{"formula": "wurtzite InN", "sg": "P63mc", "case": "at 3 GPa", "xc": "r2SCAN", "remark": "doubtful: the gap is so narrow that the bands may be crossed or inverted", "computed Eg [eV]": 0.1, "expt.": "InN (P63mc) at ambient pressure: band gap 0.7 eV (300 K, direct)"}
{"formula": "monoclinic Co2PtNiGe8", "sg": "C2/m, #12", "xc": "LDA", "remark": "doubtful: it includes the strain energy of another functional's geometry", "ΔHf [eV atom⁻¹]": -0.3}
{"formula": "trigonal HgCd2S2Se", "sg": "P3m1, #156", "xc": "PBEsol", "ΔHf [eV atom⁻¹]": -0.4}
{"formula": "cubic TlGeI3", "sg": "Pm-3m, #221", "xc": "PBEsol", "compression modulus [GPa]": 23}
{"formula": "rhombohedral PtAuZn2Ge2", "sg": "R3m, #160", "xc": "r2SCAN", "remark": "doubtful: it includes the strain energy of another functional's geometry", "ΔHf [eV atom⁻¹]": -0.2}
{"formula": "B4 zinc monoxide", "case": "+1% uniaxial strain parallel to [11-20]", "xc": "Tersoff (force field)", "E_strained − E_unstrained [meV/atom]": 0.351, "σ (uniaxial, tension positive) [GPa]": 0.742}
{"formula": "HfTa2", "sg": "Fd-3m", "xc": "r2SCAN", "cell volume per atom [Å3/atom]": 20}
{"formula": "tetragonal AgTlI2", "sg": "I4/mcm, #140", "case": "+1% (001) biaxial strain, out-of-plane dimension fixed", "xc": "AM05", "computed smallest direct gap [eV]": 1.309}
{"formula": "tetragonal FeIr2Ni4Ge", "sg": "P4/mmm, #123", "xc": "PBE", "lowest optical phonon frequency at Γ (imaginary shown as negative) [cm⁻¹]": 76.31}
{"formula": "trigonal ordered ZnS0.5Se0.5", "sg": "P3m1, #156", "xc": "PET-OMat-S (machine-learned potential)", "ΔHf [eV atom⁻¹]": -0.8}
{"formula": "tetragonal Ag2PbSnSe4", "sg": "I-4, #82", "case": "shear strain of +2.25% between the [110] and [001] directions", "xc": "PBE+D3(BJ)", "remark": "doubtful", "hole eff. mass (directional harmonic avg.) [m_e]": 0.738}
{"formula": "tetragonal Ba2ZrNbO6", "sg": "P4/mmm, #123", "xc": "PBEsol", "ΔHf [eV atom⁻¹]": -3.2}
{"formula": "CoPdNi2", "sg": "Pmm2", "xc": "PBEsol", "total magnetic moment per atom [μB per atom]": 0.9}
{"formula": "hexagonal WO3", "sg": "P6/mmm", "xc": "PBE", "computed smallest direct gap [eV]": 1.363, "expt.": "WO3 (P21/c): smallest direct gap 3.5 eV (direct optical gap, photoelectrochemical)"}
{"formula": "orthorhombic Y2Ni3Si5", "sg": "Ibam, #72", "xc": "PBE", "cell volume per atom [Å3/atom]": 15}
{"formula": "Cd3ZnSe2Te2", "sg": "Cm", "case": "-3% uniaxial strain along [001], other dimensions held", "xc": "PET-OMat-S+D3(BJ) (machine-learned potential)", "E_strained − E_unstrained [meV/atom]": 6.144, "σ (uniaxial, tension positive) [GPa]": -2.223}
{"formula": "orthorhombic ordered TaAs0.5P0.5", "sg": "Imm2, #44", "case": "(001) plane strained biaxially by -2%", "xc": "r2SCAN", "lattice parameter a [Å]": 3.298, "cell parameter along the b axis [Å]": 3.334, "c-axis lattice parameter [Å]": 11.81, "theoretical density [g/cm³]": 11.97, "avg. NN distance rNN [Å]": 2.532, "minimum first-shell distance around As [Å]": 2.575}
{"formula": "orthorhombic ordered In0.25Ga0.75As0.5Sb0.5", "sg": "Cmm2, #35", "case": "(001) plane strained biaxially by -1%", "xc": "PBE", "distance from indium to the furthest atom in its first coordination sphere [Å]": 2.784, "out-of-plane strain ε⊥ for the (001) orientation [%]": 0.896}
{"formula": "orthorhombic NbMoN2", "sg": "Pmm2, #25", "xc": "PBEsol", "distance from nitrogen to the furthest atom in its first coordination sphere [Å]": 2.192}
{"formula": "RuCo3Si8", "sg": "Cmmm", "xc": "PBE", "DOS within ~0.4 eV of EF [states/eV per atom]": 0.420, "modulus of rigidity (Hill average) [GPa]": 48.18, "Young's modulus (Voigt–Reuss–Hill average) [GPa]": 132.5}
{"formula": "orthorhombic Mn3Fe9Co4", "sg": "Pmmm, #47", "case": "+1.5% strain along the [001] axis, no transverse cell relaxation", "xc": "SevenNet-l3i5 (machine-learned potential)", "E_strained − E_unstrained [meV/atom]": 1.494, "σ (uniaxial, tension positive) [GPa]": 2.819}
{"formula": "GaAl4P3As2", "sg": "Imm2", "case": "+1% biaxial strain in the (001) plane", "xc": "GFN1-xTB (tight binding)", "cell volume per atom [Å3/atom]": 22}
{"formula": "KRu4O8", "sg": "I4/m", "case": "-0.5% uniaxial strain along [001]", "xc": "PBE", "DOS within ~0.4 eV of EF [states/eV per atom]": 0.707, "E_strained − E_unstrained [meV/atom]": 0.379, "σ (uniaxial, tension positive) [GPa]": -1.613}
{"formula": "trigonal ordered Sn0.75Si0.25S2", "sg": "P-3m1, #164", "xc": "LDA (VWN)", "hole eff. mass (directional harmonic avg.) [m_e]": 1.000}